Computed values

Formula & Symmetry & Case & Method & Remark & Result \\
\hline
CoNi₄Al₅ & P3m1, trigonal & P = 2 GPa & SOGGA & - & magnetic moment 0.1 μB per atom \\
Au₂GeSe₃ & Imm2, orthorhombic & - & DFT-HSE06 & doubtful: it includes the strain energy of another functional's geometry & formation energy -0.1 eV per atom \\